Simulation summary

monoclinic ZrO2 (P21/c), C on O's site next to La on Zr's site, charge 0, spin 1/2, on the O site with 4 Zr at a mean 2.21 Å, about C1 symmetry, nucleus: Zr with 6 O at 2.03 to 2.22 Å and 1 C at 2.54 Å, 2.54 Å from the atom with the most spin | DD-PBE0 on HSE06 geometries | quadrupole coupling eQVzz/h of ⁹¹Zr -32.8 MHz | net spin on the atom (in its Voronoi cell) 0.061 electrons